DFT results

zinc-blende BP, Cl interstitial, charge state +1 by r²SCAN => on-site force constant of Cl (softest direction) 3.3 eV/Å², on-site force constant of Cl (intermediate direction) 17.1 eV/Å², on-site force constant of Cl (stiffest direction) 46.3 eV/Å²